DFT results

We ran r2SCAN+SOC on electrons in CuSbS3 [R-3] (remark: The undoped crystal's own electrons and holes change the coefficient by 10 μV/K or more up to 10¹⁹ per cm³ at 600 K and up to 10²⁰ at 900 K, and the second set's often at heavier doping and lower temperature too. Those values hang on the gap, and on giving electrons and holes the same relaxation time. r2SCAN usually makes a gap too narrow. HSE06 gives these bands a gap of 0.86 eV) and found that its absolute Seebeck coefficient S(T = 900 K) at doping level N = 1e+18 cm⁻³ is -63 μV K⁻¹, its absolute Seebeck coefficient S(T = 900 K) at doping level N = 1e+19 cm⁻³ is -110 μV K⁻¹, its absolute Seebeck coefficient S(T = 900 K) at doping level N = 1e+20 cm⁻³ is -174 μV K⁻¹ and its absolute Seebeck coefficient S(T = 900 K) at doping level N = 1e+21 cm⁻³ is -67 μV K⁻¹. When holes in Ba3Ti2O7 [I4/mmm] is calculated with r2SCAN+SOC, the absolute Seebeck coefficient S(T = 900 K) at doping level N = 1e+18 cm⁻³ is 891 μV K⁻¹, the absolute Seebeck coefficient S(T = 900 K) at doping level N = 1e+19 cm⁻³ is 692 μV K⁻¹, the absolute Seebeck coefficient S(T = 900 K) at doping level N = 1e+20 cm⁻³ is 494 μV K⁻¹ and the absolute Seebeck coefficient S(T = 900 K) at doping level N = 1e+21 cm⁻³ is 295 μV K⁻¹. When mobile electrons in monoclinic CaMg₅Se₆ [C2/m] is calculated with HSE06+SOC, the absolute Seebeck coefficient S(T = 900 K) at doping level N = 1e+18 cm⁻³ is -593 μV K⁻¹, the absolute Seebeck coefficient S(T = 900 K) at doping level N = 1e+19 cm⁻³ is -396 μV K⁻¹, the absolute Seebeck coefficient S(T = 900 K) at doping level N = 1e+20 cm⁻³ is -210 μV K⁻¹ and the absolute Seebeck coefficient S(T = 900 K) at doping level N = 1e+21 cm⁻³ is -73 μV K⁻¹. We ran HSE06+SOC on holes in PbS [Pm-3m] and found that its absolute Seebeck coefficient S(T = 900 K) at doping level N = 1e+18 cm⁻³ is 84 μV K⁻¹, its absolute Seebeck coefficient S(T = 900 K) at doping level N = 1e+19 cm⁻³ is 85 μV K⁻¹, its absolute Seebeck coefficient S(T = 900 K) at doping level N = 1e+20 cm⁻³ is 87 μV K⁻¹ and its absolute Seebeck coefficient S(T = 900 K) at doping level N = 1e+21 cm⁻³ is 93 μV K⁻¹. We ran HSE06+SOC on free holes in 2H β-GaSe and found that its absolute Seebeck coefficient S(T = 900 K) at doping level N = 1e+18 cm⁻³ is 576 μV K⁻¹, its absolute Seebeck coefficient S(T = 900 K) at doping level N = 1e+19 cm⁻³ is 379 μV K⁻¹, its absolute Seebeck coefficient S(T = 900 K) at doping level N = 1e+20 cm⁻³ is 190 μV K⁻¹ and its absolute Seebeck coefficient S(T = 900 K) at doping level N = 1e+21 cm⁻³ is 34 μV K⁻¹. We ran r2SCAN+SOC on free holes in orthorhombic BiP₃O₉ [C222₁] (remark: The holes are so heavy that they may hop rather than move in bands, which the calculation assumes) and found that its absolute Seebeck coefficient S(T = 900 K) at doping level N = 1e+18 cm⁻³ is 842 μV K⁻¹, its absolute Seebeck coefficient S(T = 900 K) at doping level N = 1e+19 cm⁻³ is 644 μV K⁻¹, its absolute Seebeck coefficient S(T = 900 K) at doping level N = 1e+20 cm⁻³ is 445 μV K⁻¹ and its absolute Seebeck coefficient S(T = 900 K) at doping level N = 1e+21 cm⁻³ is 243 μV K⁻¹. When free holes in tetragonal ordered Sn₀.₅Si₀.₅Se₂ [P4̄2c] is calculated with r2SCAN+SOC (remark: The undoped crystal's own electrons and holes change the coefficient by 10 μV/K or more up to 10¹⁸ per cm³ at 600 K and up to 10¹⁹ at 900 K, and the second set's often at heavier doping and lower temperature too. Those values, of which some even have their sign reversed, hang on the gap, and on giving electrons and holes the same relaxation time. r2SCAN usually makes a gap too narrow. HSE06 gives these bands a gap of 1.21 eV), the absolute Seebeck coefficient S(T = 900 K) at doping level N = 1e+18 cm⁻³ is -323 μV K⁻¹, the absolute Seebeck coefficient S(T = 900 K) at doping level N = 1e+19 cm⁻³ is 320 μV K⁻¹, the absolute Seebeck coefficient S(T = 900 K) at doping level N = 1e+20 cm⁻³ is 380 μV K⁻¹ and the absolute Seebeck coefficient S(T = 900 K) at doping level N = 1e+21 cm⁻³ is 184 μV K⁻¹. We ran r2SCAN+SOC on mobile electrons in monoclinic CdSe₂O₅ [C2/c] and found that its absolute Seebeck coefficient S(T = 900 K) at doping level N = 1e+18 cm⁻³ is -713 μV K⁻¹, its absolute Seebeck coefficient S(T = 900 K) at doping level N = 1e+19 cm⁻³ is -515 μV K⁻¹, its absolute Seebeck coefficient S(T = 900 K) at doping level N = 1e+20 cm⁻³ is -319 μV K⁻¹ and its absolute Seebeck coefficient S(T = 900 K) at doping level N = 1e+21 cm⁻³ is -135 μV K⁻¹. When electrons in KNbO3 [Amm2] is calculated with HSE06+SOC, the absolute Seebeck coefficient S(T = 900 K) at doping level N = 1e+18 cm⁻³ is -651 μV K⁻¹, the absolute Seebeck coefficient S(T = 900 K) at doping level N = 1e+19 cm⁻³ is -454 μV K⁻¹, the absolute Seebeck coefficient S(T = 900 K) at doping level N = 1e+20 cm⁻³ is -274 μV K⁻¹ and the absolute Seebeck coefficient S(T = 900 K) at doping level N = 1e+21 cm⁻³ is -146 μV K⁻¹. We ran r2SCAN+SOC on mobile electrons in monoclinic Zn₂Si₂AsP₃ [C2] and found that its absolute Seebeck coefficient S(T = 900 K) at doping level N = 1e+18 cm⁻³ is -640 μV K⁻¹, its absolute Seebeck coefficient S(T = 900 K) at doping level N = 1e+19 cm⁻³ is -443 μV K⁻¹, its absolute Seebeck coefficient S(T = 900 K) at doping level N = 1e+20 cm⁻³ is -251 μV K⁻¹ and its absolute Seebeck coefficient S(T = 900 K) at doping level N = 1e+21 cm⁻³ is -101 μV K⁻¹. We ran HSE06+SOC on mobile electrons in hexagonal BaZn(BO₃)F [P6̄] and found that its absolute Seebeck coefficient S(T = 900 K) at doping level N = 1e+18 cm⁻³ is -546 μV K⁻¹, its absolute Seebeck coefficient S(T = 900 K) at doping level N = 1e+19 cm⁻³ is -349 μV K⁻¹ and its absolute Seebeck coefficient S(T = 900 K) at doping level N = 1e+20 cm⁻³ is -165 μV K⁻¹. When mobile electrons in orthorhombic SrCaMgP₂ [Cmc2₁] is calculated with HSE06+SOC, the absolute Seebeck coefficient S(T = 900 K) at doping level N = 1e+18 cm⁻³ is -546 μV K⁻¹, the absolute Seebeck coefficient S(T = 900 K) at doping level N = 1e+19 cm⁻³ is -349 μV K⁻¹, the absolute Seebeck coefficient S(T = 900 K) at doping level N = 1e+20 cm⁻³ is -171 μV K⁻¹ and the absolute Seebeck coefficient S(T = 900 K) at doping level N = 1e+21 cm⁻³ is -72 μV K⁻¹.